| formula | space group | case | method | workfunction [eV] | experiment |
|---|---|---|---|---|---|
| LiY2Si2 (110) | P4/mbm, #127 | - | r²SCAN | 2.94 | - |
| Ca8N5 | F-43m | (100) surface | r2SCAN+rVV10 | 2.66 | - |
| Hf2Si (101) | I4/mcm, #140 | - | LDA | 3.73 | - |
| Zr5N2 (11-1) | C2/c, #15 | - | r2SCAN+rVV10 | 3.30 | - |
| AuZnAl (101) | Fddd, #70 | - | r²SCAN | 4.17 | - |
| Ta4Ru (211) | I4/m, #87 | - | r2SCAN+rVV10 | 3.84 | - |
| Nb5GaSn2 | I4/mcm | (211) surface | r2SCAN+rVV10 | 3.87 | - |
| Ir4Ge5 (112) | P-4c2, #116 | - | r2SCAN+rVV10 | 4.89 | - |
| Ti2VMo2 (10-11) | R-3m, #166 | - | r²SCAN | 3.64 | - |
| Sc2N | R-3m | (10-14) surface | GGA-PBEsol | 2.80 | - |
| NbTe5 (041) | Cmcm, #63 | - | r2SCAN+rVV10 | 4.44 | - |
| Y4HfN5 (10-17) | R-3m, #166 | - | r²SCAN | 2.43 | - |
| ScMo2O6 | P42/mnm | (100) surface | r²SCAN | 4.69 | - |
| Pr2NiIr3 | R-3m | (20-25) surface, no spin | r²SCAN | 3.31 | - |
| hcp Ag | P63/mmc | (0001) surface | r²SCAN | 4.36 | Ag (fcc, Fm-3m): work function 4.26 eV |
| ZrNb2Te6 (0001) | P-31m, #162 | - | rev-vdW-DF2 | 4.92 | - |